First-principles data

Q: What does vdW-DF-cx give for Au7Cu2 (P-62m)?
A: The density of states within about 0.2 eV of the Fermi level is 0.269 states/eV per atom.

Q: What does GGA-PBEsol give for Pb4SSe3 (P21/m)?
A: The bulk modulus is 55 GPa.

Q: What does GGA-PBEsol give for neutral v$_{K}$ in KAg$_2$SbSe$_4$ (I$\bar{4}$2m) (supercell of 32 atoms)?
A: The density of states within about 0.4 eV of the Fermi level is 0.295 states/eV per atom.

Q: What does r²SCAN give for As substituting for Si in Zr2Si2TeSe (P4mm) (1 in 8)?
A: The substitution energy is -0.26 eV.